First-principles data

We ran r2SCAN with semicore states on an O atom (bonded to 3 In and 1 Zn at 1.90 to 2.28 Å) in indium zinc oxide (amorphous, 1 In per 1 Zn) (no defects, quench #5) (remark: such values missed their lab check; a learned potential made the glass) and found that its quadrupole coupling C_Q of ¹⁷O is -2.10 MHz. We ran PBEsol ΔSCF on r2SCAN+rVV10 geometries on an F atom (bonded to 2 Hf of the surface) of reacted WF6 (split into F5H2NW (with NH2 from the slab, on Hf and O) and F (on Hf)) on aminated monoclinic HfO2(001), with 3.8 bridging NH2 and 3.8 bridging OH per nm² (coverage 0.95 per nm²) (remark: not checked against measurements; the surface is metastable, as it has a lower form; other products may be lower) and found that its core-level F 1s binding-energy shift (relative to F bonded to W in gaseous WF6) is -4.10 eV. When the etch step (*O)2SiF2 + HCl(g) + NH3(g) → (*O)SiClF2 + *OH + NH3(g) (HCl breaking the Si-O back bond, with NH3 as the proton's relay; once the site has reacted with 1 HF) on α-cristobalite SiO2(101) with 4.9 single silanols per nm² (1.63 nm² cell) is calculated with HSE06-D3(BJ)//r2SCAN+rVV10 with a ωB97M-V cluster correction (remark: not checked against measurements; a better way to the gas may need less), the desorption energy of the gaseous product is 0.67 eV. When H2O2 on Si(111) terminated by one Cl atom per surface Si atom (intact molecule, surface coverage 0.87 nm^-2) is calculated with ωB97M-V//r2SCAN+rVV10 (remark: not checked against measurements; at best metastable, as a reacted form is lower in r2SCAN+rVV10), the adsorption energy (negative if bound) is -0.19 eV.